{"compound": "Y2NBr3", "space_group": "No. 12", "method": "PET-OMAD-S (machine-learned potential)", "Debye temperature Θ_D from the average sound velocity [K]": 170.0}
{"compound": "ZnCoZr", "space_group": "No. 74", "method": "PBEsol", "Debye temperature Θ_D from the average sound velocity [K]": 396.1}
{"compound": "Bi3Sr2", "space_group": "No. 71", "method": "PBEsol", "Debye temperature Θ_D from the average sound velocity [K]": 157.6}
{"compound": "AgSrP", "space_group": "No. 187", "method": "PBEsol", "Debye temperature Θ_D from the average sound velocity [K]": 298.4}
{"compound": "Pb2SrTe3", "space_group": "No. 164", "method": "PBEsol", "Debye temperature Θ_D from the average sound velocity [K]": 185.0}
{"compound": "Ga2InB2Sb5", "space_group": "No. 160", "method": "PBEsol", "Debye temperature Θ_D from the average sound velocity [K]": 265.7}
{"compound": "CaMg2NP", "space_group": "P4/mmm", "method": "PBEsol", "Debye temperature Θ_D from the average sound velocity [K]": 657.9}
{"compound": "ZnCu2I4", "space_group": "No. 121", "method": "PBEsol", "Debye temperature Θ_D from the average sound velocity [K]": 162.5}
{"compound": "In3GaP3Sb", "space_group": "Pmm2", "method": "PBEsol", "Debye temperature Θ_D from the average sound velocity [K]": 277.0}
{"compound": "SnCdK2Br6", "space_group": "No. 146", "method": "PBEsol", "Debye temperature Θ_D from the average sound velocity [K]": 136.3}
{"compound": "Cd2TlPd6Pt3", "space_group": "No. 12", "method": "MACE-MPA-0 (machine-learned potential)", "Debye temperature Θ_D from the average sound velocity [K]": 233.8}
{"compound": "Al3SbTe2", "space_group": "Immm", "method": "PBEsol", "Debye temperature Θ_D from the average sound velocity [K]": 295.0}